HSE06 (partly with r2SCAN force constants) + T-matrix and Boltzmann transport run on 3C-SiC (F-43m), In on C's site, charge +1, 2 unpaired electrons, no free-carrier scattering, 1e20 defects/cm³ (remark: the same calculation in r2SCAN missed its lab check on dopants that give free carriers; leaves out scattering by the defect's spin or reorientation; may not be converged in the phonon mesh; rough, as its electronic state depends on the k-points) finished: κ_lat at 300 K with the defects modeled as pure mass disorder = 201 W/(m·K)